Simulation summary

[r2SCAN+rVV10] NaTa2Te4 (C2/m): formation energy = -0.58 eV/atom
[r2SCAN meta-GGA] Cu2PdTe2Se (C2/m): reflectance (450 nm) = 38 %, reflectance (550 nm) = 60 %, reflectance (633 nm) = 60 %, reflectance (650 nm) = 60 %
[r2SCAN meta-GGA] MgPdCuAu (Pmmm): permittivity at 633 nm (ε1) = -13, permittivity at 633 nm (ε2) = 14
[r2SCAN meta-GGA] Cs2CmF6 (P-3m1): site moments (Cm) = 5.50 μB
[r2SCAN meta-GGA] Rb(O2)3 (C2/c): electron mass (at 8° from the normal to the bc plane) = 0.95 m_e, electron mass (at 8° from c) = 4.1 m_e, electron mass (along b) = 9.4 m_e
[r2SCAN meta-GGA] Cr3MnRh4 (I4/mmm): nearest neighbours (Cr–Rh) = 2.63 Å, nearest neighbours (Mn–Rh) = 2.66 Å
[r2SCAN meta-GGA] α-yttrium trialuminide: elastic constant (C11) = 105 GPa, elastic constant (C12) = 56.5 GPa, elastic constant (C13) = 46.7 GPa, elastic constant (C33) = 169 GPa, elastic constant (C44) = 76.7 GPa
[r2SCAN+rVV10] magnesium antimonide (C2/m): electron density of states mass = 0.78 m_e, effective density of conduction states at 300 K = 1.7e+19 per cm³, distance to the next conduction band = 0.26 eV, hole mass = 0.40 m_e, hole density of states mass = 1.1 m_e, effective density of valence states at 300 K = 3e+19 per cm³; vs expt.: Mg3Sb2 (P-3m1): hole mass 0.57 m_e (approximate)
[r2SCAN meta-GGA] ordered Ba0.5Ca0.5Pd5 (Pmmm): formation energy = -0.36 eV/atom
[r2SCAN meta-GGA] Y5Sc4Ir4 (I4/m): field gradient Vzz (Sc) = 3.78 ×10²¹ V/m², field gradient's asymmetry (Sc) = 0.43, quadrupole coupling size (Sc) = 20.1 MHz, highest NQR line (Sc) = 4.23 MHz
[r2SCAN meta-GGA] UCo2 (Fd-3m): absorption of a small sphere in water (400 to 700 nm) = 7.9 μm²/μm³, absorption of a small sphere in water (700 to 1350 nm) = 2.3 μm²/μm³
[r2SCAN meta-GGA] TiTa3Nb4 (P4/mmm): permittivity at 633 nm (ε1) = -3.8, permittivity at 633 nm (ε2) = 12
[r2SCAN+SOC] Nb3Fe8Al (P3m1): magnetic anisotropy constant = -0.16 MJ/m³, magnetic anisotropy energy = -0.020 meV per magnetic atom, spin magnetisation = 1.17 T
[r2SCAN meta-GGA] Zr2Au (I4/mmm): bulk modulus = 128 GPa
[r2SCAN+rVV10] C13H8N4O (P-1): hole mass (at 21° from [110]) = 3.1 m_e, hole mass (along [1−10]) = 11 m_e
[r2SCAN meta-GGA] TaMnB4 (P6/mmm): states at Fermi level with spin-orbit coupling = 0.28 per eV per atom, cohesive energy with spin-orbit coupling = 6.43 eV/atom
[r2SCAN meta-GGA] SrYAgS3 (P2_1/m): electrons per atom (filled shells, Ag 4d) = 9.8, band centre from the valence band top (filled shells, Ag 4d) = -3.97 eV, electrons per atom (filled shells, Y 4d) = 1.8, electrons per atom (filled shells, S 3p) = 5.0, band centre from the valence band top (filled shells, S 3p) = -2.47 eV
[r2SCAN meta-GGA] Cr2PdC (R3m): interband ε2 (0.5 eV) = 36, interband ε2 (0.75 eV) = 56, interband ε2 (1 eV) = 44, interband ε2 (1.25 eV) = 36, interband ε2 (1.5 eV) = 34, interband ε2 (2 eV) = 20
[r2SCAN meta-GGA] FeCu3 (R-3m): colour CIELAB (L*) = 81, colour CIELAB (a*) = 2, colour CIELAB (b*) = 3, colour CIELAB (C*) = 4
[r2SCAN meta-GGA] HfCo2Cu (P4/mmm): interband ε2 (0.5 eV) = 22, interband ε2 (0.75 eV) = 21, interband ε2 (1 eV) = 25, interband ε2 (1.25 eV) = 26, interband ε2 (1.5 eV) = 31, interband ε2 (2 eV) = 41
[r2SCAN meta-GGA] Y2AgZn5 (Cmcm): volume = 19.0 Å³/atom
[r2SCAN meta-GGA] CuAu2Zn4 (R-3m): states at Fermi level with spin-orbit coupling = 0.27 per eV per atom
[r2SCAN meta-GGA] TbCo3Ga2 (P6/mmm): states at the Fermi level per eV per atom of its element (Tb 5d) = 0.37, states at the Fermi level per eV per atom of its element (Co 3d) = 0.72, states at the Fermi level per eV per atom of its element (Ga 4s) = 0.020, states at the Fermi level per eV per atom of its element (Ga 4p) = 0.24
[r2SCAN+U] ZnNiP2O7 (P-1): field gradient Vzz (Zn) = -4.05 ×10²¹ V/m², field gradient's asymmetry (Zn) = 0.67, quadrupole coupling size (Zn) = 12.0 MHz, highest NQR line (Zn) = 3.34 MHz, field gradient Vzz (Ni) = 7.77 ×10²¹ V/m², field gradient's asymmetry (Ni) = 0.06